Calculated properties

crystal & functional & specific resistance [fΩ m²] \\
\hline
Mo Σ7(123) GB + S_i (site 1) & r2SCAN (CP2K, on a learned potential's structure, mesh ang: 42, transmission mesh ang: 260) & 1.000 \\
a (10-12) grain boundary in Ru with O in hole 2 & r2SCAN (CP2K, on a learned potential's structure, mesh ang: 28, transmission mesh ang: 130) & 0.73 \\